When Ca2PdGa12 in P4/mmm is calculated with r2SCAN, the interband ε2 (3 eV) is 19 and the interband ε2 (5 eV) is 5.7.

When Ag3GaAl4 in Pmn21 is calculated with r2SCAN, the interband ε2 (3 eV) is 11 and the interband ε2 (5 eV) is 2.7.

We ran r2SCAN on V2MnIr2CuGa2 in P-4m2 and found that its volume is 13.5 Å³/atom.

When Sc6Pd5Ga in Cmmm is calculated with r2SCAN, the resistivity times mean free path along worst axis is 12.6 ×10⁻¹⁶ Ω m².

When Ba2Mg3Pt2 in C2/m is calculated with r2SCAN, the resistivity times mean free path along worst axis is 33.2 ×10⁻¹⁶ Ω m².

When SrIr2Ga2 in P4/nmm is calculated with r2SCAN, the states at Fermi level with spin-orbit coupling is 0.35 per eV per atom.

We ran r2SCAN+rVV10 on NpS4Cl4 in C2/m and found that its site moments (Np) is 2.85 μB.

We ran r2SCAN on TiFeNi14 in P4/mmm and found that its electrons per atom (filled shells, Ti 3d) is 3.0, its band centre from the Fermi level (filled shells, Ti 3d) is -2.91 eV, its electrons per atom (filled shells, Fe 3d) is 6.5, its band centre from the Fermi level (filled shells, Fe 3d) is -3.69 eV, its electrons per atom (filled shells, Ni 3d) is 8.8 and its band centre from the Fermi level (filled shells, Ni 3d) is -2.31 eV.